[DFT (r2SCAN)] InGaZnO4 in the amorphous state, O atom (of a hydroxyl; neighbours Ga at 1.91 Å (which has 4 O), In at 2.21 Å (6 O); H at 0.974 Å; 0.97 Å from the defect) at interstitial H (charge -1; as a hydroxyl; nearest metals Ga at 2.5 Å, Ga at 2.7 Å, In at 2.7 Å, Zn at 2.7 Å and Ga at 2.8 Å) (remark: such values missed their lab check; a learned potential made the glass; it may ionize in a larger cell; metals trap two of the electrons, and in HSE06 such forms are almost never as stable as charge +1; includes a lasting rearrangement of the glass; the sign means little, as η is near 1): C_Q(¹⁷O) = -6.06 MHz, asymmetry parameter of the nuclear quadrupole interaction = 0.94